[DFT-PBEsol] NiPt3Co2 (C2/m), (100) face, thickness t = 13.1 Å: workfunction = 5.5 eV
[DFT-PBEsol] TaAlO4, (001)-cut slab, approx. thickness 10 Å, Se instead of the outermost O: electron affinity (EA) = 4.9 eV
[SCAN] ordered Mg0.75Zn0.25O (Pmm2), N_O defect (site 4 of 4), 1 in every 16 substituted: total spin magnetic moment of the cell = 1 μB, largest atomic spin magnetic moment = 0.317 μB
[DFT-PBEsol] MoHfCN (P3m1), (11-20) face, thickness t = 7.4 Å: average DOS within approximately ±0.2 eV of the Fermi level = 0.561 states/eV per atom
[WC] Ta2Si (I4/mcm), As_Si defect, 25% As doping: average DOS within approximately ±0.4 eV of the Fermi level = 0.627 states/eV per atom
[DFT-PBEsol] In4P2AsSb (Cm), (010) face, thickness t = 10.9 Å: electron affinity (EA) = 4.2 eV
[DFT-PBEsol] Ta2SrBaN2O4 (I-42m): density ρ = 8.435 g/cm3, mean NN distance = 2.174 angstrom, unit-cell parameter a = 5.708 angstrom, c-axis length = 8.204 angstrom, average distance from Sr to its 8 nearest neighbors = 2.776 angstrom, average distance from Ba to its 8 nearest neighbors = 2.809 angstrom
[DFT (LDA)] ordered GeTe0.5Se0.5 (Pmc2_1) (remark: doubtful): me* = 0.24 m_0
[DFT-PBEsol] ordered Si0.125Ge0.875 (P3m1), Al_Ge defect (site 5 of 7), 1 in every 28 substituted: unit-cell parameter a = 3.987 angstrom, c-axis length = 13.12 angstrom, average of the 4 shortest interatomic distances from the doping site = 2.449 angstrom, relative variation of the volume per atom = 0.171 %
[DFT-PBEsol] NiZrGeSi (Pm): average DOS within approximately ±0.4 eV of the Fermi level = 0.527 states/eV per atom
[PET-OMat-S (machine-learned potential)] Al5PAs4 (R3m), (11-20) surface, 8.0 Å film: γ_surf = 0.7 J m⁻²
[SevenNet-l3i5 (machine-learned potential)] In4CuAg (I422): average volume per atom = 22 Å³/atom
[DFT-PBEsol] ZnSiO3 (R32): unit-cell parameter a = 4.916 angstrom, c-axis length = 12.77 angstrom
[PET-MAD-S 1.6 (machine-learned potential)] ordered Ga0.5Al0.5N (Pmn2_1), (100) face, thickness t = 4.7 Å: γ_surf = 2.3 J m⁻²
[rev-vdW-DF2] GeCr2SiTe6 (R3): unit-cell parameter a = 6.850 angstrom, c-axis length = 20.35 angstrom
[DFT-PBE] HfSnGe2O8 (I-4): me* = 0.29 m_0
[DFT-r2SCAN] SnHfSr2O6 (Pmna) (remark: doubtful: it includes the strain energy of another functional's geometry): ΔHf = -3.1 eV atom⁻¹
[PBE+D3(BJ)] BiInSb4Te9 (Cm): unit-cell parameter a = 22.23 angstrom, b = 4.290 angstrom, c-axis length = 11.11 angstrom, density ρ = 6.866 g/cm3, mean NN distance = 3.011 angstrom, ∠(a, c) of the conventional cell = 116.5 °
[PET-OMat-S (machine-learned potential)] ordered Nb0.25Ta0.75Se2 (C2/m): ΔHf = -0.6 eV atom⁻¹
[DFT-r2SCAN] maldonite (BiAu2), neutral Va_Au defect, supercell size: 24 atoms (remark: doubtful): average DOS within approximately ±0.4 eV of the Fermi level = 0.273 states/eV per atom
[PBE+D3(BJ)] ZnSn3O4 (Pmm2), atomically thin sheet, 3L: energy of cleavage = 0.5 J m⁻²
[MS2] Al2In10AsPSb10 (P1) (remark: doubtful: it includes the strain energy of another functional's geometry): mixing energy relative to In5AlPSb5 and In5AlAsSb5 in the Cm structure = -0.106 meV per atom
[DFT-PBE] EuGe2-type BaSi2, (11-20) face, thickness t = 10.1 Å (remark: doubtful: it includes the strain energy of another functional's geometry): γ_surf = 0.4 J m⁻²
[HSE06@PBE] GaAl2P3 (Imm2), (010) surface, 11.6 Å film: VBM depth below vacuum = 6.0 eV
[rev-vdW-DF2] Sn2AsBr (Pmn2_1): average volume per atom = 29 Å³/atom
[DFT-PBE] IrSbTe (Pca21) (remark: doubtful: it includes the strain energy of another functional's geometry): ΔHf = -0.2 eV atom⁻¹
[MACE-MPA-0 (machine-learned potential)] SnMg2GeO6 (R3), neutral Va_Ge defect, 40-atom cell, chemical potentials of the pure elements: ΔEf = 9.9 eV
[DFT (LDA)] ordered Mg0.25Cd0.75O (Pm-3m) (remark: doubtful: it includes the strain energy of another functional's geometry): mixing energy relative to MgO and CdO in the Fm-3m structure = 86.45 meV per atom
[PBE+D3(BJ)] Bi3SbTe6 (Pm), sheet, 2 layers: mean NN distance = 3.061 angstrom, height difference Δz between the highest and lowest atoms = 17.68 angstrom, average spacing between adjacent layers = 10.14 angstrom
[DFT-PBE] Nb2SiC (P4/mmm), (110) surface, 4.8 Å film: average DOS within approximately ±0.2 eV of the Fermi level = 0.525 states/eV per atom
[DFT-PBE] Cu2Sb-type AlMnGe, (001) face, thickness t = 5.8 Å: workfunction = 4.7 eV
[MACE-MPA-0 (machine-learned potential)] Al2Ga2SiGeO10 (P1): ΔHf = -2.5 eV atom⁻¹